Simulation summary

compound & case & theory & shortest Co–Ir interatomic distance involving the solute [Å] & Bader charge of the Co solute [e] & atomic magnetic moment of the Co solute, Hirshfeld partitioning [μB] & Voronoi atomic volume of segregated Co [Å^3] \\
\hline
Co at the Σ5 (001) twist grain boundary in fcc Ir & most stable site, one solute atom per 0.74 nm² & r2SCAN & 2.65 & 0.57 & 1.89 & 13.5 \\